Simulation summary

germanium (Ge) in Fd-3m, ordered alloy with Ti substituting for 1 of 16 Ge atoms, neutral Ge15Ti supercell, space group F-43m / DFT (r2SCAN) (remark: good to about 1 Å³) / solute-induced change in volume ΔV per atom of titanium, referenced to the pure matrix 7.1 Å3